DFT results

Crystal; Case; Theory; Remark; non-dissociative adsorption energy (negative if bound) [eV]
methylated amorphous SiO2 (a model of SiOCH), with 2.8 Si-CH3 and 1.4 OH per nm²; (2,4-dimethylpentadienyl)(ethylcyclopentadienyl)ruthenium adsorbed, 1.45 nm² cell; r²SCAN+rVV10; "not checked against measurements; one patch of a glass that a learned potential made; the slab may have a lower form"; -0.97